Calculated properties

With SevenNet-0 (machine-learned potential), we obtain for monoclinic RuBiAs (010) in P2_1/c (6.4 Å film) a surface energy γ of 0.7 J/m2.

Calculations on hexagonal ordered YTe0.5S0.5 (11-20) in P6_3/mmc (10.0 Å film) with DFT (r2SCAN) yield a surface energy γ of 1.0 J/m2.

With hybrid DFT (HSE06), we obtain for hexagonal La3AgAl3Ge2 (10-10) in P-62m (6.3 Å film) (remark: doubtful: it includes the strain energy of another functional's geometry) a surface energy γ of 1.0 J/m2.

With DFT (r2SCAN), we obtain for the (110) surface of MnPd2In in Fm-3m (6.7 Å film) a surface energy γ of 1.2 J/m2.